First-principles data

r²SCAN+rVV10 predicts that BiScO3 (C2/c) has a shear modulus of 64 GPa and a Young's modulus of 160 GPa. r²SCAN+rVV10 gives Al2Sr3As4 (#15) an energy of formation of -1.17 eV per atom.